| compound | system | functional | remark | result |
|---|---|---|---|---|
| reaction Mo((CH3)3CN)2(N(CH3)2)2* → Mo((CH3)3CN)(N(CH3)2)2* + (CH3)3CN* on Mo(110) precovered with 9.1 O per nm² | A = 1.75 nm² | RPBE//rev-vdW-DF2 | - | reverse activation barrier from the separately adsorbed products 3.19 eV; energy of the transition state relative to the gas-phase reactant 2.17 eV |
| MoF$_6$(ads) → MoF$_5$(ads) + F(ads) on tetragonal MoSi$_2$(112) (Si termination, Si precoverage 16.9 nm⁻²) | A = 1.24 nm² | r²SCAN+rVV10//rev-vdW-DF2 | the same calculation in rev-vdW-DF2 missed its lab check on clean surfaces' barriers; the surface itself rearranges; the layer rearranges into a lower form than its reference; an adsorbed state may be short-lived; a ligand has nearly left the adsorbed molecule; the layer has a lower arrangement that the search missed; counts from the reactant's rearranged layer; only an estimate, as no saddle converged; further bonds break past the saddle | reverse activation barrier from the separately adsorbed products 0.51 eV |
| the reaction O2* → 2 O* on Rh(111) precovered with 9.9 O per nm² | 1.01 nm² cell | RPBE//rev-vdW-DF2 | the layer rearranges into a higher form than its reference, and a lower one may exist; the search may have missed a lower arrangement of the layer | reverse activation barrier from the separately adsorbed products 1.61 eV; energy of the transition state less that on the clean surface, both relative to the gas 1.90 eV |
| CO$_2$* dissociation to CO* + O* on O/Ru(10$\bar{1}$5) with an initial coverage of 8.9 O atoms/nm² | A = 1.35 nm² | r²SCAN+rVV10//rev-vdW-DF2 | the same calculation in rev-vdW-DF2 missed its lab check on clean surfaces' barriers; the layer rearranges into a higher form than its reference, and a lower one may exist; the barrier may be too high, as the path starts above the reactants' lowest state; the search may have missed a lower arrangement of the layer | reverse activation barrier from the separately adsorbed products 0.94 eV |